Calculated properties

| Compound | Case | Theory | Remark | Result |
|---|---|---|---|---|
| H-terminated Si(100)-(2×1), one H per surface dimer atom | (cyclopentadienyl)tris(dimethylamido)hafnium adsorbed, A = 1.18 nm² per cell | r2SCAN+rVV10 | - | change in the cell's dipole moment on adsorption (positive if its positive end points outward) 0.16 e Å; zero-point correction to the adsorption energy 0.02 eV; harmonic entropy of adsorption (250 °C, 1 bar) -213 J/(mol K) |
| o-HfO2 (Pca2₁, polar) | (111) film at +2% in-plane biaxial strain, single-domain switching, cross-plane oxygen motion through Pbcm | HSE06 on r2SCAN+rVV10 geometries | not checked against measurements | switching barrier 214.5 meV per formula unit |
| amorphous In-Ga-Zn-O (In:Ga:Zn = 1:1:4) | Zn atom (bonded to 5 O; to 4 O without the defect; 2.40 Å from the defect) at interstitial H (charge -1; as a hydroxyl; nearest metals Zn at 2.4 Å, Zn at 2.4 Å, Ga at 3.1 Å, In at 3.4 Å and Ga at 3.4 Å) | LAK on r2SCAN geometries | such values missed their lab check; a learned potential made the glass; metals trap two of the electrons, and in HSE06 such forms are almost never as stable as charge +1 | quadrupole coupling C_Q of ⁶⁷Zn 16.6 MHz |
| isolated Ge⁰–Y⁰ atom pair | lowest electronic state obtained, classical binary collision, repulsive part of the potential only, energy in the centre-of-mass frame | scalar-relativistic PBE0 | not checked against measurements | momentum-transfer cross section (at 100 eV) 4.42 Å²; momentum-transfer cross section (at 300 eV) 2.68 Å²; momentum-transfer cross section (at 1000 eV) 1.44 Å²; momentum-transfer cross section (at 3000 eV) 0.766 Å² |